[r²SCAN molecular dynamics] monolayer of WS2, one impact of a neutral 15 eV Ar atom, incident along the normal, aimed at a point 0.1 Å from the highest W atom, on a line that passes 1.77 Å from S at the top and 1.80 Å from S at the top, slab at 0 K, depths below the host's highest atom, negative above it (remark: one trajectory, not a mean): E_kin of the projectile at 74.4 fs = 2.72 eV, E_kin of the projectile at 90.5 fs = 4.44 eV, E_kin of the projectile at 103.9 fs = 5.27 eV, E_kin of the projectile at 116.7 fs = 5.42 eV
[ωB97M-V//ωB97X-D3(BJ)] gas-phase ligand exchange between SiBr4 and SiH2I2 to form SiBr3I and SiH2BrI (remark: not checked against measurements): ΔH‡ (298 K, singlet path, vs. separated reactants) = 176.0 kJ mol⁻¹
[rev-vdW-DF2] atomic F on the Si-terminated Mo3Si(110) surface, the most weakly bound atom of an adsorbed layer of 4.4 F atoms/nm² (3 per cell), with the others left on the surface, most stable site: h_F above the clean-surface top atomic plane = 1.74 angstrom, closest fluorine–silicon contact distance = 1.64 angstrom, distance d_F–F to the nearest neighbouring F of the overlayer = 3.68 angstrom, partial charge on F from Bader analysis = -0.84 e
[PBEsol ΔSCF on r²SCAN+rVV10 geometries] pristine InP (110) facet, surface In atom (bonded to 3 P, and to N of the adsorbate; 0.2 Å below the adsorbate-free surface's top heavy atom; one of 2 alike) beside reacted Sn(NMe2)4 (split into C6H18N3Sn (on In) and C2H6N (on P)), coverage 0.68 per nm² (remark: its lab check passed, but had no case like this; its calibration, in a metal, may not carry over; other products may be lower): EB(In 3d5/2) (adsorbate-free surface E_vac = 0, calibrated to one experimental line) = 449.10 eV
[DFT-HSE06] an As vacancy near the interface of Al2O3 on As-terminated In0.5Ga0.5As(001), 6.8 Å into the In0.5Ga0.5As from interface 1, the upper As-terminated (001) face of In0.5Ga0.5As against Al2O3, at a site bonded to 2 Ga + 2 In (remark: one site in one model; one charge is only metastable; this method missed its lab check; includes rebonding): defect transition level above the valence band of In0.5Ga0.5As for charge 0 → -1, without lattice relaxation after the transition = 0.98 eV, relaxation energy after the vertical transition from charge 0 to -1 = 0.31 eV, defect transition level above the valence band of In0.5Ga0.5As for charge -1 → 0, without lattice relaxation after the transition = 0.34 eV, relaxation energy after the vertical transition from charge -1 to 0 = 0.34 eV, total mass-weighted displacement, 0/-1 = 8.3 amu^½ Å
[LAK on r²SCAN geometries] amorphous In-Ga-Zn oxide (In:Ga:Zn = 10:1:1), In atom (bonded to 5 O; 3.50 Å from the defect) at an O vacancy with one H 2.5 Å away (charge -1; as H on metal; the missing O was bonded to 2 In and 1 Ga; the metals nearest to the vacant site are In at 1.4 Å, Ga at 1.6 Å, In at 2.2 Å, In at 3.2 Å and In at 3.5 Å) (remark: such values missed their lab check, which had only other elements; a learned potential made the glass; metals trap two of the electrons, and in HSE06 such forms are almost never as stable as charge +1): ¹¹⁵In quadrupolar coupling constant C_Q = -213 MHz
[r²SCAN on PBEsol geometries] Al (aluminum) (Fm-3m, No. 225), random substitution of aluminum by germanium, 12.0 per 100 lattice sites: rough proportion of the projected density of states (PDOS) at the Fermi energy due to aluminum = 75 %, rough proportion of the projected density of states (PDOS) at the Fermi energy due to germanium = 24 %
[ωB97X-D3(BJ)] gaseous VO(SiHCl2)Cl2 (remark: a species has a lower, rearranged form): electric dipole moment = 0.70 D
[r²SCAN+rVV10] substrate-free film of 10 cation layers cut parallel to (0001) from a wurtzite-type ZnO crystal (P63mc), 2×2 cell, with 2 × (F⁻ added on the positive face and H⁺ added on the negative face) per 36 Å² cell (remark: not checked against measurements): bulk-normalized polar displacement at the slab center (component along the bulk polarization) = 103 %, size of the in-plane polar shift between the cation and anion sublattices in the middle of the film = 0.001 angstrom, polar displacement of cations relative to anions at the film center, toward the positive surface = 0.642 angstrom
[RPBE//rev-vdW-DF2] breakdown of CCHCHCHCCHCHC* into CHCHCHC* and CCHCHC* on an Rh(111) surface carrying a preadsorbed O layer of 6.0 atoms per nm², 1.01 nm² cell (remark: the layer rearranges into a higher form than its reference, and a lower one may exist): activation energy (Ea) relative to the adsorbed reactant state = 1.10 eV
[BEEF-vdW on rescaled rev-vdW-DF2 geometries] atomic P on the TiN(100) surface, 1.4 P atoms/nm², most stable site (remark: the same calculation in rev-vdW-DF2 missed its lab check on pure metals): E_ads(P) vs. PH3(g) − 3/2 H2(g) (exothermic if < 0) = -0.03 eV
[ωB97M-V/SMD//B3LYP-D4] the first intermediate in the aqueous oxidation of the Si-Ge bond of SiF3-Ge(GeH3)3 (a cluster model of SiGe) by peracetic acid, 3 further explicit waters, etchant at 1 mol/L, multistep oxidation; at this point: adduct: Si(central)–Ge(leaving) Wiberg index = 0.83, central Si atomic charge (IAO) = 1.70 e, leaving-germanium IAO charge = -0.23 e, Wiberg bond order of the new Si–O bond = 0.49
[r²SCAN-D4/SMD//B3LYP-D4 with no outer waters and a literature proton hydration energy] the aqueous equilibrium [Sn(CH3N5)(OH)(H2O)2]⁺ ⇌ [Sn(CH2N5)(OH)(H2O)2] + H⁺, ligand, in any protonation state: 5-aminotetrazolate (remark: the same calculation in ωB97M-V/SMD missed its lab check; the method's mean absolute error on like measurements is 4.0 log units): pK_a at 25 °C = 5.9
[DFT-r2SCAN] AlN (aluminum nitride) (F-43m, No. 216), in shear on (111) along [11-2], other stresses relaxed: lowest Christoffel eigenvalue ρv² over all propagation directions at 31.5% shear strain = 15.5 GPa
[harmonic transition-state theory on RPBE//rev-vdW-DF2] SiH2I2* dissociation to SiHI2* and H* on the Co/Si-terminated CoSi(100) surface at a preadsorbed I coverage of 5.1 nm⁻², 1.17 nm² cell (remark: the layer rearranges into a higher form than its reference, and a lower one may exist; the search may have missed a lower arrangement of the layer): log10 of the site-normalized backward rate constant in s⁻¹ at unit coverages, 300 °C = 10.7
[r²SCAN ΔSCF on r²SCAN+rVV10 geometries] bare (111)-oriented gold surface, surface Au atom (bonded to 9 Au, and to N of the adsorbate; 0.2 Å above the adsorbate-free surface's top heavy atom; one of 2 alike) beside the adsorbed product of the step SiMe3(NMe2) → SiMe3* + NMe2*, coverage 0.86 per nm² (remark: its lab check passed, but had no case like this; the real surface's full reconstruction is left out; the product may have lower forms): Au 4f7/2 core-level binding energy relative to EF (calibrated against one experimental peak) = 83.45 eV, Au 4f7/2 BE shift from the substrate signal = -0.49 eV, Au 4f7/2 BE shift from the substrate line (initial-state part only) = -0.38 eV, final-state contribution to the Au 4f7/2 core-level shift relative to the substrate peak = -0.11 eV